Simulation summary

compound  symmetry  system  functional  density of states within about 0.4 eV of the Fermi level [states/eV per atom]
AuCu2Sn  Amm2  neutral V_Sn (site 2 of 2), 32-atom supercell  BLYP  0.331